First-principles data

rev-vdW-DF2 predicts that the reaction CH3OH* → CH2OH* + H* on Rh(211) precovered with 1.7 hfac per nm² (1.78 nm² cell, hfac: hexafluoroacetylacetonate) (remark: the layer has a lower arrangement that the search missed; the layer rearranges into a higher form than its reference, and a lower one may exist; the search may have missed a lower arrangement of the layer) has a d(C–H) at the transition state for the bond being cleaved of 1.45 angstrom, a ν‡ (magnitude of the imaginary frequency, fixed slab) of 825 cm⁻¹, a Q_ads^TS (Bader, net) of 0.15 e and an E_ZPE(TS) − E_ZPE(IS) of -0.19 eV. rev-vdW-DF2 predicts that dissociation of adsorbed CH₂NCH₂ into CH₂NCH* and H* on Al-terminated Ni₂Al₃(101̄1) has a d(C–H) at the transition state for the bond being cleaved of 1.68 angstrom, a ν‡ (magnitude of the imaginary frequency, fixed slab) of 631 cm⁻¹, a Q_ads^TS (Bader, net) of -2.18 e and an E_ZPE(TS) − E_ZPE(IS) of -0.14 eV. rev-vdW-DF2 gives the reaction Ru(CH2CHCH2)2(cod)* → Ru(CH2CHCH2)(CH2CHCH)(cod)* + H* on Ru(0001) precovered with 7.5 O per nm² (1.59 nm² cell, cod: 1,5-cyclooctadiene) a d(C–H) at the transition state for the bond being cleaved of 1.69 angstrom, a ν‡ (magnitude of the imaginary frequency, fixed slab) of 706 cm⁻¹, a Q_ads^TS (Bader, net) of 0.28 e and an E_ZPE(TS) − E_ZPE(IS) of -0.15 eV. rev-vdW-DF2 gives CHCHCHCHCHC(a) → CCHCHCHCHC(a) + H(a) on RuAl(110)-Al/Ru a d(C–H) at the transition state for the bond being cleaved of 1.46 angstrom, a ν‡ (magnitude of the imaginary frequency, fixed slab) of 756 cm⁻¹, a Q_ads^TS (Bader, net) of -1.59 e and an E_ZPE(TS) − E_ZPE(IS) of -0.16 eV. rev-vdW-DF2 predicts that the reaction (Cp)* → cyclo[CCHCHCHCH]* + H* on Si-terminated HfSi(210) (axes b < c < a) has a d(C–H) at the transition state for the bond being cleaved of 1.59 angstrom, a ν‡ (magnitude of the imaginary frequency, fixed slab) of 1157 cm⁻¹, a Q_ads^TS (Bader, net) of -1.09 e and an E_ZPE(TS) − E_ZPE(IS) of -0.19 eV. rev-vdW-DF2 gives cyclo[CH₂CH₂CH₂CH₂CHCH]* → cyclo[CH₂CH₂CH₂CHCHCH]* + H* on Ir(100) a d(C–H) at the transition state for the bond being cleaved of 1.51 angstrom, a ν‡ (magnitude of the imaginary frequency, fixed slab) of 733 cm⁻¹, a Q_ads^TS (Bader, net) of -0.04 e and an E_ZPE(TS) − E_ZPE(IS) of -0.11 eV. rev-vdW-DF2 gives CH₂CH(a) → C₂H₂(a) + H(a) on CoSi₂(110)-Co/Si a d(C–H) at the transition state for the bond being cleaved of 1.45 angstrom, a ν‡ (magnitude of the imaginary frequency, fixed slab) of 656 cm⁻¹, a Q_ads^TS (Bader, net) of -1.47 e and an E_ZPE(TS) − E_ZPE(IS) of -0.14 eV. rev-vdW-DF2 gives the reaction Cu(dmap)2* → Cu(CH3N(CH3)CH2CH(CH2)O)(dmap)* + H* on Al-terminated θ-CuAl2(001) precovered with 2.7 CH3CH(CH2)CH3 per nm² (1.83 nm² cell, dmap: 1-dimethylamino-2-propoxide) (remark: the surface itself rearranges; the layer rearranges into a higher form than its reference, and a lower one may exist; the search may have missed a lower arrangement of the layer) a d(C–H) at the transition state for the bond being cleaved of 1.51 angstrom, a ν‡ (magnitude of the imaginary frequency, fixed slab) of 1367 cm⁻¹, a Q_ads^TS (Bader, net) of -2.72 e and an E_ZPE(TS) − E_ZPE(IS) of -0.19 eV. rev-vdW-DF2 gives the reaction Ta(CH3)2* → Ta(CH2)(CH3)* + H* on N-terminated ε-TaN(10-11) a d(C–H) at the transition state for the bond being cleaved of 1.42 angstrom, a ν‡ (magnitude of the imaginary frequency, fixed slab) of 824 cm⁻¹, a Q_ads^TS (Bader, net) of 0.41 e and an E_ZPE(TS) − E_ZPE(IS) of -0.14 eV. rev-vdW-DF2 gives formation of cyclo[CCCCHCHCH]* and H* from cyclo[CCCHCHCHCH]* on the Ti₅Si₃(0001) facet with Si/Ti termination (remark: the program warned about an electronic state) a d(C–H) at the transition state for the bond being cleaved of 1.73 angstrom, a ν‡ (magnitude of the imaginary frequency, fixed slab) of 861 cm⁻¹, a Q_ads^TS (Bader, net) of -2.21 e and an E_ZPE(TS) − E_ZPE(IS) of -0.18 eV. rev-vdW-DF2 gives CHCHCHCHCHO* → CHCHCHCHCO* + H* on Pt(111) a d(C–H) at the transition state for the bond being cleaved of 1.45 angstrom, a ν‡ (magnitude of the imaginary frequency, fixed slab) of 521 cm⁻¹, a Q_ads^TS (Bader, net) of -0.06 e and an E_ZPE(TS) − E_ZPE(IS) of -0.15 eV. rev-vdW-DF2 gives Hf(CH₃)(a) → Hf(CH₂)(a) + H(a) on HfN(100)-Hf/N (remark: the barrier may be too low, as DFT didn't follow the whole path) a d(C–H) at the transition state for the bond being cleaved of 1.46 angstrom, a ν‡ (magnitude of the imaginary frequency, fixed slab) of 1130 cm⁻¹, a Q_ads^TS (Bader, net) of -0.18 e and an E_ZPE(TS) − E_ZPE(IS) of -0.13 eV. rev-vdW-DF2 gives the reaction Ni(iPr-dad)2* → Ni(CH3CH(CH3)NCHCHNC(CH3)CH3)(iPr-dad)* + H* on Ni/Si-terminated NiSi(111) precovered with 3.9 CH3 per nm² (1.54 nm² cell, iPr-dad: 1,4-diisopropyl-1,4-diazabutadiene) a d(C–H) at the transition state for the bond being cleaved of 1.54 angstrom, a ν‡ (magnitude of the imaginary frequency, fixed slab) of 647 cm⁻¹, a Q_ads^TS (Bader, net) of -0.58 e and an E_ZPE(TS) − E_ZPE(IS) of -0.17 eV. rev-vdW-DF2 gives the surface reaction CH₄(ads) → CH₃(ads) + H(ads) on ScSi(010) with mixed Sc/Si termination (c < a < b) a d(C–H) at the transition state for the bond being cleaved of 1.70 angstrom, a ν‡ (magnitude of the imaginary frequency, fixed slab) of 1026 cm⁻¹, a Q_ads^TS (Bader, net) of -0.67 e and an E_ZPE(TS) − E_ZPE(IS) of -0.21 eV.